DFT results

formula & space group & system & functional & result \\
\hline
Cd2Zn3S4Se & I-4m2 & - & MACE-MPA-0+D3(BJ) (machine-learned potential) & bulk modulus K 67 GPa \\
ordered Hg0.2Zn0.8Se0.2Te0.8 & Cm & (001) in-plane biaxial strain of +0.75% & HSE06 hybrid DFT & calculated band gap 1.32 eV \\
half-Heusler ZrRhSb & - & (110) in-plane biaxial strain of +0.5% & r2SCAN meta-GGA & calculated density 8.350 g cm⁻³; mean NN distance 2.726 Å; shortest Rh–neighbor distance in the first coordination shell 2.725 Å; d_max from Rh to its first coordination shell 2.740 Å; strain perpendicular to the (110) plane -0.422 % \\
ScCuS2 & P3m1 & - & HSE06 hybrid DFT & lowest zone-centre optic mode frequency (negative when imaginary) 94.61 cm-1 \\
Mg2ZnO3 & I4/mmm & - & PBEsol0 & calculated minimum direct energy gap 6.046 eV \\
RbKNaAs & P63mc & keeping the RbKNaSb lattice & HSE06 hybrid DFT & mean NN distance 3.461 Å; average nearest-neighbor distance at the 3-coordinate As site 3.276 Å \\
ordered CaAuAs0.5P0.5 & C2/m & - & BEEF-vdW & largest normal-mode wavenumber at the simulation cell's Brillouin-zone center 270.1 cm-1; mixing enthalpy with respect to P63mc CaAuAs and P63mc CaAuP 0.064 meV per atom \\
A-type Y2O3 & P-3m1 & +0.8% biaxial strain in the (0001) plane & PET-MAD-S 1.6 (machine-learned potential) & energy difference ΔE with respect to the unstrained lattice 1.601 meV per atom; direction-averaged in-plane stress σ_ip (positive for tension) 2.315 GPa \\
ordered Ge0.5Si0.5C & R3m & under 15 GPa & GFN1-xTB (tight binding) & volume 11.3 A^3/atom \\
Cs2RbIrCl6 & Fm-3m & - & r2SCAN meta-GGA & ΔE_f -1.67 eV/atom \\
monoclinic barium bismuth oxide & C2/m & (001) in-plane biaxial strain of -1% & HSE12s & calculated minimum direct energy gap 2.232 eV; energy difference ΔE with respect to the unstrained lattice 1.938 meV per atom; direction-averaged in-plane stress σ_ip (positive for tension) -1.947 GPa \\
ordered Ta0.5Nb1.5GaB & Cm & - & r2SCAN meta-GGA & average distance from Ta to its 3 nearest neighbors 2.236 Å; average distance from Nb to its 3 nearest neighbors 2.228 Å \\